First-principles data

[r²SCAN] Sr2RhRuO8 (P1): effective mass of electrons at an angle of 5° to [110] = 1.8 m0, effective mass of electrons at an angle of 13° to [1−10] = 3.6 m0
[r²SCAN] La2IrGe3 (Pmm2): volume per atom = 23.2 Å³/atom
[r²SCAN] La2Ni3CuGe4 (P-4m2): ε2 at 0.5 eV excluding the intraband (Drude) term = 53, ε2 at 0.75 eV excluding the intraband (Drude) term = 38, ε2 at 1 eV excluding the intraband (Drude) term = 25, ε2 at 1.25 eV excluding the intraband (Drude) term = 18, ε2 at 1.5 eV excluding the intraband (Drude) term = 15, ε2 at 2 eV excluding the intraband (Drude) term = 11
[r²SCAN] Ti2Ni5Pt (Pbam, no. 55): CIELAB lightness = 85, a* (CIELAB colour) = 0.00, colour coordinate b* = -2, C* = 2
[r2SCAN+rVV10 shifted to the HSE06 gap] W2MoTe2Se4 (P3m1, no. 156): index of refraction at 589 nm for light polarized perpendicular to the c-axis = 4.73, refractive index for 589 nm light polarised parallel to the c-axis = 3.46
[r²SCAN] Cu2PdSiS4 (I-42m, no. 121): bandwidth of hyperbolic dispersion = 0.00 eV, interband ε2 averaged over 800–2500 nm = 16
[r2SCAN+rVV10] YAuBi2 (I4/mmm, no. 139): ε2 at 3 eV excluding the intraband (Drude) term = 13, ε2 at 5 eV excluding the intraband (Drude) term = 6.4
[r²SCAN] LaPdIn6 (P4/mmm): bandwidth of hyperbolic dispersion = 0.00 eV, interband ε2 averaged over 800–2500 nm = 38